Calculations on interstitial C in TiB2 (P6/mmm) (most stable site, C next to 2 B, host B displaced off the lattice sites) with DFT (r2SCAN) (remark: rough, from a coarse k-mesh) yield an Ω_rel of 12.8 Å3. Calculations on the Hf_Si–Hf_Si center in quartz (silicon(IV) oxide) (P3_221, no. 154) (in its lowest form at each charge) with hybrid DFT (HSE06) (remark: depends on the cell's size; not checked against measurements) yield an Ω_rel for q = +1 with E_F at the valence-band maximum of 18.6 Å3 and a relaxation volume at charge +1, Fermi level at the bottom of the conduction band of 35.4 Å3. Calculations on a vanadium-on-Si substitution in 4H-carborundum (in its lowest form at each charge) with DD-r²SCAN (remark: not checked against measurements) yield an Ω_rel for q = -1 with E_F at the valence-band maximum of 6.3 Å3, a relaxation volume at charge -1, Fermi level at the bottom of the conduction band of 5.9 Å3, a linear strain dependence of the formation energy under in-plane biaxial tension on (001), defect charge -1, Fermi level pinned at the valence band edge of -163 meV/% and a formation energy change per unit tensile strain under [100] uniaxial stress, q = -1, E_F at the valence band maximum of -65 meV/%. With DFT (PBEsol), we obtain for Cr on Ni's site next to a vacancy of Ni in Ni (Fm-3m) (in the lowest form on its migration path) (remark: a rival form or path lies close; the same calculation in RPBE missed its lab check) an Ω_rel of -3.3 Å3.